Simulation summary

Formula & System & Functional & Remark & Core-level Cu 2p3/2 binding energy (from the Fermi level, calibrated to one measured line) [eV] & Core-level Cu 2p3/2 binding-energy shift (relative to the substrate's own line) [eV] \\
\hline
Cu(111) (clean surface) & surface Cu atom (bonded to 9 Cu, and to N of the adsorbate; 0.1 Å above the adsorbate-free surface's top heavy atom) beside intact adsorbed 1,2,4-triazole, surface coverage 1.14 nm⁻² & RPBE ΔSCF on r²SCAN+rVV10 geometries & its lab check passed, but had no case like this & 932.61 & -0.20 \\